Computed values

Within r2SCAN with HSE06 band edges, Al substituting for Ge in MgGa2GeN4 [I-42m] (remark: further charges may be stable) is found to have an emission width at 300 K (electron capture at charge 0) of 0.49 eV. Within r2SCAN with HSE06 band edges, Cl on F's site in Ba(PF6)F [P-1] (site 2i at 0.28 0.59 0.59) (remark: further charges may be stable) is found to have an emission width at 300 K (electron capture at charge +1) of 0.90 eV. Mg on Cu's site in Cu2WO4 [P-1] (site 2i at 0.22 0.7 0.4) was studied in r2SCAN with HSE06 band edges (remark: further charges may be stable), where its emission width at 300 K (hole capture at charge 0) equals 0.38 eV. Within r2SCAN with HSE06 band edges, O vacancy in Ba2TiSi2O8 [P4bm] (site 2a at 0 0 0.78) (remark: further charges may be stable) is found to have an emission width at 300 K (hole capture at charge +1) of 0.66 eV.